Computed values

r2SCAN meta-GGA gives the (111) half-Heusler ZrNiBi surface (outermost layer Bi, subsurface Ni) a work function φ of 4.76 eV. r²SCAN+rVV10 with HSE06 band edges predicts that the point defect S$_{\mathrm{Si}}$ in Ac3 I1 S8 Si2 (C2/c) (remark: further charges may be stable) has an unpaired electron number in the q = +2 state of 0.00, an unpaired electron number in the q = +1 state of 1, an unpaired electron number in the q = 0 state of 0.00, an unpaired electron number in the q = -1 state of 1, an unpaired electron number in the q = -2 state of 0.00 and an unpaired electron number in the q = -4 state of 0.00.